First-principles data

crystal, symmetry, method, result
tetragonal FePt₂Ni, P4/mmm, PBEsol, electronic density of states near the Fermi level (within about 0.2 eV) 0.866 states/eV per atom; average Fermi velocity 3.405 10⁵ m/s; electron spin polarization in an energy window around EF -54.47 %; largest on-site spin moment 3.107 Bohr magnetons; direction-averaged Drude plasma frequency 6.054 eV; basal-plane Drude plasma energy ħω_p 6.184 eV
hexagonal Pd₂Ge, P6₃/mmc, PBEsol, electronic density of states near the Fermi level (within about 0.2 eV) 0.535 states/eV per atom